Computed values

r2SCAN+rVV10 gives the Mössbauer signal from 193Ir nuclei in IrInBr6 (space group C2) a QS(Ir) of -0.23 mm/s, a zz component of the Ir electric-field-gradient tensor in its principal axis system of -1.37 ×10²¹ V/m² and an asymmetry parameter of the electric field gradient at Ir of 0.78.
r2SCAN meta-GGA gives the Mössbauer signal from 197Au nuclei in Au2NbMg (space group P4/mmm) a QS(Au) of -0.24 mm/s, a zz component of the Au electric-field-gradient tensor in its principal axis system of -2.25 ×10²¹ V/m² and an asymmetry parameter of the electric field gradient at Au of 0.00.